According to r²SCAN, the (10-11) surface of WReB6 (R3m) has a surface energy σ of 2.10 J/m². At the r²SCAN level, the (11-20) facet of intermetallic CaAuPb (P-6m2, hexagonal) shows a WF of 3.79 eV. At the vdW-DF-cx level, Br6 Cl1 Zr2 (C2/m, monoclinic) shows a volumetric mass density of 4.19 g/cm^3 and a formation energy with respect to competing phases of 16 meV atom⁻¹. According to a learned potential, which relaxed it where DFT didn't, Co1 Ge2 S8 Ta1 (Pm, monoclinic) has a MLIP-optimized volume of 18.71 Å³ per atom, a ML-potential formation energy at its own relaxed geometry of -0.582 eV per atom and an energy above hull after MLIP-only relaxation of 66 meV atom⁻¹. According to r²SCAN, B8 Ca1 Li6 O16 (P2, monoclinic) has a total magnetic moment per atom of 0.00 Bohr magnetons per atom. At the the learned potential PET-MAD (on structures that it relaxed and DFT didn't) level, pyrochlore Ca2Ta2O7 (ion: Cu, by: interstitial) shows a ML-potential diffusion barrier for interstitial Cu of 1.99 eV and a MLFF-predicted migration energy Em for 3D diffusion of Cu_i of 1.99 eV. At the r²SCAN energies of spin-polarised determinants level, the NV⁻ colour centre with one back-position Si atom in diamond strained by (+1, −2, −0.5)% shows a singlet energy relative to the triplet of 0.20 eV. In the lab, NaF (Fm-3m) shows a bulk modulus of 46.5 GPa (NaCl structure, 298 K, adiabatic). At the r²SCAN level, rock salt NaF (Fm-3m, cubic) shows a bulk modulus K of 55 GPa. According to r²SCAN, TiNiGe (titanium nickel germanide) (Pnma, orthorhombic) has a cell volume per atom of 13.7 Å³ per atom. At the r²SCAN level, Y2GaH2 (yttrium gallium hydride) (P-3m1, trigonal) shows a volumetric mass density of 4.81 g/cm^3, a formation energy with respect to competing phases of 138 meV atom⁻¹, an E_coh of 3.80 eV per atom and a density of states at the Fermi energy of 0.39 per eV per atom. Experimentally, N2 Sb1 Th2 (I4/mmm) has a density of 9.17 g/cm³ (U2N2Sb type, X-ray density). According to r²SCAN, N2 Sb1 Th2 (I4/mmm, tetragonal) has a volumetric mass density of 8.94 g/cm^3, an E_coh of 6.55 eV per atom and a density of states at the Fermi energy of 0.18 per eV per atom. According to HSE06, with the vacuum from r²SCAN+rVV10, the (0001) facet of Rb3Au3Sb2 (rubidium gold antimonide) (R-3m, rhombohedral) has an IP (HSE06, most stable facet) of 3.10 eV and an E_vac − EC (HSE06) of 1.55 eV. According to GGA-PBE, intermetallic Th3Ga4 (Immm, orthorhombic) has a total magnetic moment per atom of 0.00 Bohr magnetons per atom. According to r²SCAN, BaErCuS3 (barium erbium copper sulfide) (Cmcm, orthorhombic) has a cell volume per atom of 22.7 Å³ per atom. At the RPBE level, the (010) facet of ThRuGe2 (thorium ruthenium germanide) (Cmcm, orthorhombic) shows a hydrogen adsorption energy calculated with the RPBE functional of -0.10 eV, an energy of adsorption of CO (GGA-RPBE) of -0.48 eV and a RPBE-calculated ΔE_ads(H) − ΔE_ads(CO) of 0.38 eV. At the r²SCAN level, layered perovskite K2SrTa2O7 shows a self-trapped hole (STH) binding energy of 0.67 eV and a hole polaron level above the VBM of 1.90 eV. At the r²SCAN, from the optical spectrum level, Ag5Au3Sn4O12 (P-62m) (wavelength: 633, thickness: 10) shows an intraband plasma energy ħω_p of 1.00 eV. At the r²SCAN level, B2 ScMg (Pm-3m) (remark: the magnetic order is undecided) shows a total magnetic moment per atom of 0.00 Bohr magnetons per atom. According to r²SCAN+rVV10, SrB4N4Te (P21/m) has a heat of formation of -1.48 eV per atom. At the r²SCAN ΔSCF with a full core hole level, the H-Si-CH2-Si(O)-CH3 dimer structure at a strain of +1% shows a ΔBE(O 1s) of -1.11 eV, a ΔBE(Si 2p, left atom) of 0.53 eV and a Si 2p binding energy shift of the right atom of 1.16 eV. At the r²SCAN+rVV10 level, Cl2 Nb1 O1 (C2, monoclinic) shows a volumetric mass density of 3.71 g/cm^3, a formation energy with respect to competing phases of -37 meV atom⁻¹ and an E_coh of 5.19 eV per atom. According to PBEsol, GaN: GaN with 1 F, 1 N and 1 Si added, and 1 Ga removed, structure fcb286 has an energy difference ΔE with respect to the starting configuration of 0.01 eV. At the r²SCAN level, the (101) surface of RhInSn (I4/mmm) shows a WF of 4.34 eV. According to r²SCAN, B2 NiGa (Pm-3m) has a total magnetic moment per atom of 0.00 Bohr magnetons per atom.